Calculated properties

crystal	symmetry	theory	volume per atom [Å3/atom]
Sr2GaIrO6	P21/c	r²SCAN	11.9
CuAg2Zn8	C2/m	r²SCAN	14.2